Calculated properties

PBEsol ΔSCF on r2SCAN geometries gives S_{Ge}–S_{Ge} in diamond-cubic Ge (at the measured lattice, charge +2, atom: S with 3 Ge at 2.38 to 2.39 Å, part of the defect) (remark: such values missed their lab check, which had only other elements; one k-point can split like atoms by about 0.3 eV; less sure, as charge may have moved towards the hole) a S 2p XPS chemical shift vs. S on the Ge site (q = 0) of 0.45 eV.
LAK on r2SCAN geometries predicts that an O atom (bonded to 3 In and 1 Zn; 2.90 Å from the defect) at interstitial H (charge +1; as a hydroxyl; nearest metals Zn at 2.5 Å, Zn at 2.5 Å, Zn at 2.5 Å, In at 2.7 Å and In at 2.8 Å) in amorphous oxide of In and Zn in the atomic ratio 1:1 (remark: such values missed their lab check; a learned potential made the glass; includes a lasting rearrangement of the glass) has an oxygen-17 quadrupolar coupling C_Q of -2.82 MHz.
r2SCAN + Landauer transport gives silicon as an impurity at the Σ = 11 (332) symmetrical tilt boundary about [11̄0] in b.c.c. tungsten (substitutional at W site, 4.25 solute atoms/nm²) (remark: this method missed its lab check on pure metals' clean boundaries; may not be converged) a solute-induced increase in specific grain boundary resistance of -0.41 fΩ m², a RA product of 1.34 fΩ m², a 1 − T̄ (T̄ = mean electron transmission probability) of 52.8 % and a G/A (Landauer) of 0.3955 ×10¹⁵ S/m².
LAK on r2SCAN geometries gives a Ga atom (neighbours O at 1.82, 1.84 and 1.96 Å; nearest metal Zn at 2.72 Å; 1.62 Å from the defect) with the most spin in its sphere at an O vacancy with one H 2.3 Å away (charge 0; as H on metal; the missing O was bonded to 1 Ga and 2 Zn; the metals nearest to the vacant site are Ga at 1.6 Å, Zn at 2.0 Å, Zn at 2.7 Å, Ga at 3.0 Å and Ga at 3.7 Å) in amorphous InGaZnO₄ with a low mass density of 5.53 g cm⁻³ (remark: a learned potential made the glass; the structure isn't a minimum in HSE06; it may ionize in a larger cell; this form is never the stable one in HSE06) a s-like net spin within the atom's PAW radius of 0.130 electrons, a np↑ − np↓ within the atomic PAW sphere of 0.111 electrons and a net spin of d character in the atom's projector augmented-wave sphere of 0.002 electrons.